Crystal, Symmetry, Case, Theory, Remark, Result
copper oxide CuO, P4_2/mmc, "Bi_Cu, 1/16 substitution", DFT-HSE06, -, density of states within about 0.4 eV of the Fermi level 0.361 states/eV per atom
tantalum vanadium rhenium silicide Ta2V3Re6Si, Amm2, -, DFT-PBEsol, -, density of states within about 0.4 eV of the Fermi level 0.484 states/eV per atom; energy of mixing from V5Re6Si and Ta5Re6Si in the Cmmm structure 38.64 meV/atom
tin telluride SnTe2, P-3m1, -, DFT-PBEsol, doubtful, density of states within about 0.4 eV of the Fermi level 0.636 states/eV per atom
ordered Hf0.5Zr0.5Fe2, F-43m, -, DFT-PBEsol, -, density of states within about 0.4 eV of the Fermi level 0.916 states/eV per atom; spin polarisation near the Fermi level -14.63 %; largest spin moment on one atom 1.752 μB
Ca-In-Ga compound Ca2In8Ga, Cmmm, "Cd_In (site 3 of 3), 1/24 substitution", DFT-PBEsol, -, density of states within about 0.4 eV of the Fermi level 0.458 states/eV per atom
Ti4CoNi3Si4, Pm, -, DFT-PBEsol, -, density of states within about 0.4 eV of the Fermi level 0.660 states/eV per atom; energy of mixing from TiCoSi and TiNiSi in the Pnma structure 3.849 meV/atom
Ir2Ni4In2C, P4/mmm, "neutral C vacancy, 36-atom cell", DFT-PBEsol, "doubtful: the average over energy may be far from the value at the Fermi level itself, and can even change the other way", density of states within about 0.4 eV of the Fermi level 0.798 states/eV per atom
Pd2P, P31m, "Cu substituting for Pd (11-fold site), 1 in 18", DFT-r2SCAN, doubtful: this method may have relaxed the cell to another structure than the given one, density of states within about 0.4 eV of the Fermi level 0.470 states/eV per atom
Mg-Y-Cu compound MgYCu, C2/m, "Sn_Mg, 1/12 substitution", AM05, -, density of states within about 0.4 eV of the Fermi level 0.755 states/eV per atom
vanadium molybdenum silicide V2MoSi, P4_2/mmc, -, SOGGA, "doubtful: the average over energy may be far from the value at the Fermi level itself, and can even change the other way", density of states within about 0.4 eV of the Fermi level 0.808 states/eV per atom
Mg2Pt9Sb, P4/mmm, "neutral Pt vacancy (site 2 of 4), 24-atom cell", SOGGA, -, density of states within about 0.4 eV of the Fermi level 0.595 states/eV per atom
ordered ScTe0.5Se0.5, P6_3/mmc, "S_Te, 1/8 substitution", DFT (LDA), -, density of states within about 0.4 eV of the Fermi level 0.500 states/eV per atom
Y5Ge3, P63/mcm, -, r2SCAN+SOC, -, density of states within about 0.4 eV of the Fermi level 0.529 states/eV per atom
Mg-Pt-Ga compound MgPt6Ga, P4/mmm, -, DFT-r2SCAN, -, density of states within about 0.4 eV of the Fermi level 0.637 states/eV per atom
D022 VAl3, I4/mmm, "Sc substituting for V, 1 in 9", DFT-r2SCAN, -, density of states within about 0.4 eV of the Fermi level 0.288 states/eV per atom
lanthanum tantalum oxide La6TaO12, R-3, -, DFT-HSE06, -, density of states within about 0.4 eV of the Fermi level 0.722 states/eV per atom